DFT results

## 4H-carborundum, carbon–scandium complex (C(Si)–Sc(Si)), 4H polytype, charge 0, spin 1/2, on the hexagonal site of Si and the quasi-cubic site of Si, about Cs symmetry, nucleus: Sc with 4 C at 2.10 to 2.23 Å, part of the defect, 3.0 Å from the atom with the most spin
PBEsol on HSE06 geometries results
remark: transition-metal guests' couplings missed their lab check
isotropic ⁴⁵Sc hyperfine coupling a: -0.32 MHz
axial ⁴⁵Sc hyperfine coupling b (A∥ = a + 2b): 1.69 MHz